First-principles data

BiAgSr (P6₃mc) (using the CaAgBi cell parameters) was studied in PET-OMat-S (machine-learned potential) (remark: without LO-TO splitting), where its highest optical phonon frequency at Γ equals 145 cm⁻¹.

ZrHfO₄ (Pmn2₁) was studied in PET-OMAD-S (machine-learned potential) (remark: without LO-TO splitting), where its highest optical phonon frequency at Γ equals 677 cm⁻¹.

Within HSE06 hybrid DFT, NbTaN (P4/nmm) (remark: without LO-TO splitting) is found to have a highest optical phonon frequency at Γ of 591 cm⁻¹.

K2NiF4-type ZnRb₂F₄ was studied in r2SCAN meta-GGA (remark: without LO-TO splitting), where its highest optical phonon frequency at Γ equals 371 cm⁻¹.

Within SevenNet-0 (machine-learned potential), InHf₄ZnC₂ (P-6m2) (remark: without LO-TO splitting) is found to have a highest optical phonon frequency at Γ of 501 cm⁻¹.

Ca6Se3O2 (C2/m) (-0.5% biaxial strain in the (001) plane) was studied in PET-MAD-S 1.6 (machine-learned potential) (remark: without LO-TO splitting), where its highest optical phonon frequency at Γ equals 310 cm⁻¹.

Within DFT (PBEsol), kotulskite (PdTe) (P63/mmc) (-0.75% uniaxial strain along [0001]) (remark: without LO-TO splitting) is found to have a highest optical phonon frequency at Γ of 194 cm⁻¹.

Within SevenNet-l3i5 (machine-learned potential), Co₂AuAgSr₂Si₄ (C222) (remark: without LO-TO splitting) is found to have a highest optical phonon frequency at Γ of 348 cm⁻¹.

InBiSe₂ (R3m) was studied in DFT (PBEsol) (remark: without LO-TO splitting), where its highest optical phonon frequency at Γ equals 141 cm⁻¹.

Within DFT (PBEsol), TlCs₂Cl₃ (Immm) (+1.5% isotropic strain within the (001) plane) (remark: without LO-TO splitting) is found to have a highest optical phonon frequency at Γ of 128 cm⁻¹.

AlK₂F₆ (P-3m1) was studied in HSE06 hybrid DFT (remark: doubtful: the run may have ended in a false, metastable or unconverged electronic or spin state; without LO-TO splitting), where its highest optical phonon frequency at Γ equals 576 cm⁻¹.

Within PET-OMat-S (machine-learned potential), CsBiS2 (R-3m) (remark: without LO-TO splitting) is found to have a highest optical phonon frequency at Γ of 240 cm⁻¹.